Task: estimate the HSE06 hybrid DFT result for a neutral vacant F site (Va$_{F}$) (site 1 of 2) in rhombohedral Li$_2$PbF$_6$ [No. 146] (36-atom cell, from the pure elements).
Answer: E$_f$ 3.07 eV

Task: estimate the PET-MAD-S 1.6 (machine-learned potential) result for neutral interstitial N (N$_{i}$) in cubic Ta$_3$W$_5$ [No. 229] (32-atom cell, W-rich).
Answer: E$_f$ -0.84 eV

Task: estimate the PET-OMat-S (machine-learned potential) result for a neutral Nb-on-Au antisite in Nb2Ru2Au [P4/mbm] (30-atom cell, from the pure elements).
Answer: E$_f$ 0.38 eV

Q: What does DFT-LDA give for the neutral S self-interstitial (S$_{i}$) in monoclinic Cd$_3$Zn$_4$S$_7$ [No. 8] (28-atom cell, from the pure elements) (remark: doubtful: it includes the strain energy of another functional's geometry)?
A: The E$_f$ is 1.02 eV.

Task: estimate the DFT (PBEsol) result for a neutral Pd vacancy in Pd3Te2 [R32] (35-atom cell, Pd-rich).
Answer: E$_f$ 1.08 eV

Task: estimate the DFT (PBEsol) result for the neutral Te self-interstitial (Te$_{i}$) in tetragonal Pb$_4$Se$_3$Te [No. 139] (32-atom cell, from the pure elements).
Answer: E$_f$ 2.23 eV

Task: estimate the DFT (PBEsol) result for the neutral Ba self-interstitial (Ba$_{i}$) in triclinic Na$_2$Ba$_2$UO$_2$S$_4$ [No. 2] (44-atom cell, from the pure elements).
Answer: E$_f$ -1.86 eV

Q: What does HSE06 hybrid DFT give for a neutral Pt vacancy (next to 2 Cr, 8 Pt and 2 Sb) in CrPt6Sb [P4/mmm] (32-atom cell, from the pure elements) (remark: doubtful: it includes the strain energy of another functional's geometry)?
A: The E$_f$ is 0.95 eV.